DFT results

[optB88-vdW] Ca2Au3InAl4 [P-4m2]: electronic density of states near the Fermi level (within about 0.4 eV) = 0.422 states/eV per atom
[PBEsol] Co3Ni2O8 [C2/m], neutral O vacancy (next to 2 Co and 1 Ni), 26-atom cell: electronic density of states near the Fermi level (within about 0.4 eV) = 0.619 states/eV per atom, spin polarisation near the Fermi level = -3.08 %, net spin magnetisation per cell = 7.669 μB, maximum local spin moment = 1.241 μB
[PBEsol] beta-Mn-type Mo3Al2C, cobalt-for-molybdenum substitution, 1 in 12: electronic density of states near the Fermi level (within about 0.4 eV) = 0.637 states/eV per atom
[r2SCAN] ZrNi2Al5 [I4/mmm]: electronic density of states near the Fermi level (within about 0.4 eV) = 0.300 states/eV per atom
[PBEsol] Rh3Ge2 [P-3m1], neutral missing rhodium atom (12-fold site), 30-atom cell (remark: doubtful): electronic density of states near the Fermi level (within about 0.4 eV) = 0.327 states/eV per atom
[PBEsol] La6As2P3S [C2/m], neutral missing arsenic atom, 36-atom cell: electronic density of states near the Fermi level (within about 0.4 eV) = 0.363 states/eV per atom
[r²SCAN+SOC] CsCl-type PdAl: electronic density of states near the Fermi level (within about 0.4 eV) = 0.303 states/eV per atom
[PBEsol] Au5Cu6Zn [Immm]: electronic density of states near the Fermi level (within about 0.4 eV) = 0.298 states/eV per atom
[BEEF-vdW] SrLaRu2Si2 [P4mm]: electronic density of states near the Fermi level (within about 0.4 eV) = 0.649 states/eV per atom
[HSE06] ScNi2Au [P4/mmm], neutral gold-on-scandium antisite defect, 32-atom cell: electronic density of states near the Fermi level (within about 0.4 eV) = 0.121 states/eV per atom
[HSE12] La3BiO [R-3m], germanium-for-bismuth substitution, 1 in 7: electronic density of states near the Fermi level (within about 0.4 eV) = 0.765 states/eV per atom
[rev-vdW-DF2] Ca2Pt7ZnP3 [I-4m2], neutral missing phosphorus atom (4-fold site), 26-atom cell: electronic density of states near the Fermi level (within about 0.4 eV) = 0.348 states/eV per atom